DFT-r2SCAN run on Ge4Si4TiZr3 (space group No. 21) finished: mean bond length at the Zr site for 10-fold coordination = 2.856 Å
PBE+D3 run on In2S3 (space group R-3), (11-20) surface, 9.7 Å film finished: electron affinity χ = 5.04 eV
PBE+D3(BJ) run on demicheleite-(Br) (BiSBr) (space group Pnma), I substituting for S, 1 in 8 finished: ΔE_sub = 1.03 eV
DFT-PBE run on rock-salt magnesia(001) surface, slab thickness = 10.4 Å finished: E_vac − E_VBM = 5.16 eV; vs measured: MgO (Fm-3m): ionisation energy = 6.7 eV (MIES)
DFT-PBEsol run on antifluorite magnesium stannide(111) surface (space group No. 225), slab thickness = 11.7 Å finished: mean distance to the closest neighbouring atom = 2.866 Å, height difference between the highest and lowest nuclei in the film = 9.190 Å, smallest interatomic separation = 2.818 Å
SevenNet-0 (machine-learned potential) run on TaW2Mo2 (space group I4/mmm) finished: wavenumber of the lowest-lying optical phonon at the Brillouin zone centre (negative if imaginary) = 72.20 cm-1
revPBE run on Cd2IP3(001) surface (space group No. 15), slab thickness = 7.4 Å (remark: doubtful: it includes the strain energy of another functional's geometry) finished: specific surface energy = 0.54 J/m²
r2SCAN+D3(BJ) run on Mo4S2Se5Te (space group No. 156), Cl_S (site 1 of 2), 1-in-6 replacement finished: theoretical electronic gap between occupied and empty levels = 0.000 eV
SevenNet-l3i5 (machine-learned potential) run on CaF4Hf2O4Sr (space group No. 6) finished: G_VRH = 51.38 GPa, VRH Young's modulus = 135.1 GPa, highest Γ-point phonon frequency of the simulation cell = 666.7 cm-1, excess enthalpy over a mechanical mixture of R3m CaHfO2F2 and R3m SrHfO2F2 = 2.130 meV atom⁻¹, Poisson's ratio (Hill) = 0.315, longitudinal wave velocity of the polycrystalline aggregate = 5.350 km s⁻¹
PW91 run on Zr3TaC4 (space group Pm-3m) finished: density of electronic states g(E) within roughly 0.4 eV on either side of the Fermi level = 0.220 states/eV per atom
PBE+D3(BJ) run on GeO4Sn(010) surface (space group No. 65), slab thickness = 9.8 Å finished: electron affinity χ = 6.11 eV
PBE+D3(BJ) run on CdMgO3Zn (space group No. 156) (remark: doubtful: it includes the strain energy of another functional's geometry) finished: excess enthalpy over a mechanical mixture of P-3m1 Mg2ZnO3 and P-3m1 Cd2ZnO3 = 24.83 meV atom⁻¹